| crystal | space group | theory | average Ga-site bond length (6 nearest neighbors) [Å] |
|---|---|---|---|
| monoclinic ScIn2GaN4 | C2/m | r²SCAN | 2.191 |
| GaScGe2O7 | C2 | r²SCAN | 2.003 |
| monoclinic GaSb3SeTe5 | Pm | r2SCAN+D3(BJ) | 2.963 |
| monoclinic Sc4InGaN6 | C2/m | r²SCAN | 2.202 |